Computed values

formula; space group; system; method; result; measured
tetragonal Co2Ir2Ru; I4/mmm, tetragonal; -; MACE-MPA-0 (machine-learned potential); volume 13.1 Å^3/atom; -
Ti2TaVSi4; Pmmm; +0.75% uniaxial strain along [010]; DFT-r2SCAN; "N(E) within ~0.2 eV of E_F 0.481 states/eV per atom; ΔE vs. the undeformed cell 0.271 meV per atom; σ_uniaxial (tensile > 0) 1.022 GPa"; -
Mg2Re2O7; Fd-3m; -; PET-OMat-S (machine-learned potential); "polycrystalline P-wave velocity 5.988 km/s; polycrystalline shear wave velocity 3.204 km/s; θ_D from elastic constants 468.0 K"; -
wurtzite gallium arsenide; -; at the lattice parameters of AlAs; DFT-PBEsol; bulk modulus 66 GPa; unstrained GaAs (F-43m): bulk modulus 74.66 GPa (298 K, isothermal)